Q: What does r2SCAN give for an O vacancy in amorphous InGaZnO4 (cooled at 3 K/ps) (168-atom sample no. 8) (remark: a learned potential made the glass; not checked against measurements; corrected for the glass's own relaxation)?
A: The long-range diffusion barrier relative to the most stable site, q = +2 is 1.69 eV.